DFT results

Crystal; System; Theory; Remark; Nuclear quadrupole coupling constant of ⁸⁷Sr [MHz]; Atomic spin population (Voronoi partitioning) [electrons]
tetragonal strontium titanate; Re(Ti), charge +2, spin 1/2, about C1 symmetry, nucleus: Sr with 12 O at 2.64 to 2.94 Å, 3.43 Å from the atom with the most spin; DD-PBE0 on HSE06 geometries; some of the distortion may be the host's own; 9.12; 0.001
hexagonal lanthanum oxide; nearest-neighbor Y(La)–Sr(La) pair, charge 0, spin 1/2, about C1 symmetry, nucleus: Sr with 7 O at 2.42 to 2.88 Å, part of the defect, 2.72 Å from the atom with the most spin; DD-PBE0 on HSE06 geometries; a lower, rearranged state exists; 52.8; -0.007